Computed values

With MGGAC, we obtain for B3P2N (P3m1) a direction-averaged hole mass mh (harmonic mean) of 0.394 m_0.
With TM, we obtain for ordered Sn0.5Si0.5HfO4 (Cmmm) a direction-averaged hole mass mh (harmonic mean) of 1.829 m_0.